{"compound": "Mo(110) slab with a p(2×1) array of O adatoms in threefold-coordinated hollows (½ monolayer)", "system": "surface Mo atom (bonded to O and 10 Mo, and to Cl of the adsorbate; 1.1 Å below the adsorbate-free surface's top heavy atom) beside intact adsorbed AlMe2Cl, adsorbed at a surface density of 0.89 × 10¹⁴ per cm²", "method": "RPBE ΔSCF on r2SCAN+rVV10 geometries", "remark": "its lab check passed, but had no case like this; at best metastable, as a reacted form is lower", "E_B(Mo 3d5/2) (E_F = 0, calibrated to one experimental line) [eV]": 228.14, "Mo 3d5/2 BE shift from the substrate signal [eV]": 0.24}